Measurements on WS2 (P63/mmc) find a band gap of 1.4 eV (indirect, bulk). When tungstenite (tungsten(IV) sulfide) (No. 194) is calculated with LDA, the calculated band-gap energy is 0.8 eV.
We ran PET-MAD-S 1.6 (machine-learned potential) on HfTiNb8 (Cmmm) (+4.5% biaxial strain in the (010) plane, other dimensions held) (remark: without LO-TO splitting) and found that its highest-frequency Γ mode without LO–TO splitting is 197 1/cm.
We ran r²SCAN+D3(BJ) on ordered Mg₀.₅Hg₀.₅S (No. 156) (+2.25% uniaxial strain parallel to [1-100]) and found that its V/N is 24 Å³/atom.
When AgGaCl₄ (silver tetrachlorogallate) (No. 82) is calculated with vdW-DF (remark: doubtful: it relaxed to a cell whose proportions differ from the given one's by over 8%), the electron effective mass m* is 0.58 mₑ.